First-principles data

r2SCAN run on AcHg₂O (No. 11), (013) surface finished: surface energy = 0.61 J/m2